Computed values

r²SCAN gives Ba$_3$SiGe$_2$O$_9$ (space group R$\bar{3}$m, No. 166) a bulk modulus of 134 GPa.

PET-OMat-S (machine-learned potential) gives TiNb3Mo4 (space group Pmmm) a bulk modulus of 197 GPa.

GGA-PBEsol predicts that MnAu$_3$ (space group I4/mmm, No. 139) has a bulk modulus of 159 GPa.

EAM (force field) predicts that Pd$_2$NiAu (space group R$\bar{3}$m, No. 166) has a bulk modulus of 171 GPa.

PET-OMat-S (machine-learned potential) predicts that Ti$_2$NbCo$_4$Ag (space group P2/m, No. 10) has a bulk modulus of 167 GPa.

MACE-MPA-0 (machine-learned potential) gives Zr$_2$TaNb$_2$Fe (space group C2/m, No. 12) a bulk modulus of 141 GPa.

PBEsol+D3(BJ) gives CaYSn$_2$ (space group P4/mmm, No. 123) a bulk modulus of 58 GPa.

r2SCAN+D3(BJ) predicts that Bi$_3$SbS$_2$Se$_4$ (space group Pm, No. 6) has a bulk modulus of 32 GPa.

optB88-vdW gives CsRbAu$_2$O$_2$ (space group Immm, No. 71) a bulk modulus of 35 GPa.

PET-MAD-S 1.6 (machine-learned potential) predicts that Ti3VC3 (space group Cmcm) has a bulk modulus of 175 GPa.

PET-OMat-S (machine-learned potential) predicts that Cr$_3$WMo$_2$C$_6$ (space group P3m1, No. 156) has a bulk modulus of 349 GPa.

MACE-MPA-0 (machine-learned potential) gives Sr$_2$CoCuP$_2$ (space group P$\bar{6}$m2, No. 187) a bulk modulus of 71 GPa.